First-principles data

Formula; Symmetry; System; Functional; Remark; ΔE_sub [eV]
rock-salt SnP; Fm-3m; Ge substituting for P, 1 in 16; MS2; doubtful: it includes the strain energy of another functional's geometry; 0.29